Calculated properties

We ran HSE (25% exact exchange in Si, 33% in Ge) defect energies in mass action on germanium (dopant: gallium, concentration: 10^19.75 atoms/cm³, growth temperature: 900 °C) and found that its log10 of the holes per cm³ is 19.75, its log10 of the solubility per cm³ is 20.72 and its supersaturation is -0.644 eV. We ran VASP (PBEsol) on ZnTe, doped with 10^17.62 cm⁻³ Li, grown at 1000 °C with anion share 0.31 and found that its log10 of the holes per cm³ is 18.63, its log10 of the solubility per cm³ is 21.09 and its supersaturation is -0.934 eV. When a 4H-SiC crystal grown in hydrogen (10^−4 bar, 2200 °C, anion share 0.8) with Al incorporated at 10^20.5 cm⁻³ and then heat-treated at 1675 °C is calculated with our DFT code (r2SCAN) (remark: hydrogen from H2 or its compound with the anion, whichever gives it the lower chemical potential), the log10 of the holes per cm³ is 20.50, the log10 of the solubility per cm³ is 20.62 and the supersaturation is -0.124 eV. We ran HSE (33% exact exchange) defect energies in mass action on 10^17.4 cm⁻³ As-doped ZnTe from growth at 950 °C and anion share 0.5 and found that its log10 of the holes per cm³ is 17.40, its log10 of the compensating charge per cm³ is 12.19 and its supersaturation is -0.903 eV. We ran HSE06 defect energies with mass action on WS2 with 40% MoS2, doped with 10^20.52 cm⁻³ Nb, grown at 1100 °C with anion share 0.8 and found that its log10 of the holes per cm³ is 20.52, its log10 of the solubility per cm³ is 20.65 and its supersaturation is -0.0926 eV. We ran our DFT code (r2SCAN) on GaSb, doped with 10^19.33 cm⁻³ Be, grown at 700 °C with anion share 1 and found that its log10 of the holes per cm³ is 19.33, its log10 of the compensating charge per cm³ is 15.19 and its supersaturation is -0.696 eV. When 10^19.1 cm⁻³ Be-doped GaP from growth at 720 °C and anion share 0.5 is calculated with VASP (PBEsol with hybrid band edges), the log10 of the holes per cm³ is 18.75, the acceptor level is 0.0392 eV and the supersaturation is 0.0109 eV. We ran our DFT code (r2SCAN) on a MoS₂–WS₂ alloy (5% WS₂) with niobium and oxygen doping levels of 10^20.6 and 10^16.3 cm⁻³, respectively, grown at 1100 °C (anion share 0, hydrogen pressure 10^−4 bar) and post-annealed at 675 °C (remark: hydrogen from H2 or its compound with the anion, whichever gives it the lower chemical potential) and found that its log10 of the holes per cm³ is 20.60, its log10 of the solubility per cm³ is 20.29 and its supersaturation is 0.206 eV. When 10^20.21 cm⁻³ Zn-doped GaSb from growth at 700 °C and anion share 0.61 is calculated with HSE (33% exact exchange) defect energies in mass action, the log10 of the holes per cm³ is 20.21, the log10 of the compensating charge per cm³ is 16.86 and the supersaturation is -0.229 eV. When tantalum-doped WS₂ containing 20 mol% MoS₂, with a dopant concentration of 10^16.8 cm⁻³, after growth in 10^−4 bar of hydrogen at 800 °C and anion share 0.6 followed by annealing at 675 °C is calculated with VASP (PBEsol with hybrid band edges) (remark: hydrogen from H2 or its compound with the anion, whichever gives it the lower chemical potential), the log10 of the holes per cm³ is 16.09 and the supersaturation is -1.45 eV. When gallium-doped Ge–50% Si alloy grown at 900 °C with a dopant concentration of 10^19.35 cm⁻³ is calculated with our DFT code (r2SCAN), the log10 of the holes per cm³ is 19.35 and the supersaturation is -0.591 eV. When magnesium-doped GaAs with a dopant concentration of 10^16.4 cm⁻³, annealed at 400 °C after growth at 500 °C, an anion share of 0.2 and a hydrogen partial pressure of 10^−1 bar is calculated with our DFT code (r2SCAN), the log10 of the holes per cm³ is 16.39 and the supersaturation is -0.447 eV.